{"formula": "wurtzite AlN", "sg": "P63mc", "case": "Be on Al's site next to Zr on Al's site, charge +1, spin 1/2, about C1 symmetry, nucleus: N with 3 Al at 1.88 to 1.89 Å, with the most spin", "xc": "DD-PBE0 on HSE06 geometries", "¹⁴N isotropic hyperfine coupling constant [MHz]": 22.0, "¹⁴N dipolar HFCC A_dip (A∥ = A_iso + 2A_dip) [MHz]": 35.5, "¹⁴N nuclear quadrupole coupling constant [MHz]": 5.69, "Voronoi spin population of the atom [electrons]": 0.768}
{"formula": "GaN", "case": "Cr dopant on a Ga site, charge -1, spin 2, about C3v symmetry, nucleus: N with 3 Ga at 1.92 Å and 1 Cr at 2.02 Å, 2.02 Å from the atom with the most spin", "xc": "HSE", "¹⁴N isotropic hyperfine coupling constant [MHz]": -3.09, "¹⁴N dipolar HFCC A_dip (A∥ = A_iso + 2A_dip) [MHz]": -0.32, "¹⁴N nuclear quadrupole coupling constant [MHz]": -1.12, "η": 0.00, "Voronoi spin population of the atom [electrons]": 0.027, "integrated s spin density inside the atomic PAW sphere [electrons]": -0.005}
{"formula": "hexagonal BN", "case": "N-Mg pair (N(B)–Mg(B)), at the measured lattice, charge +2, spin 1/2, about C1 symmetry, nucleus: N with 3 B at 1.44 to 1.46 Å, 2.41 Å from the atom with the most spin", "xc": "r2SCAN on HSE06 geometries", "remark": "in a test radical the isotropic part was over 25% off the all-electron value", "¹⁴N isotropic hyperfine coupling constant [MHz]": 8.24, "¹⁴N dipolar HFCC A_dip (A∥ = A_iso + 2A_dip) [MHz]": 3.02}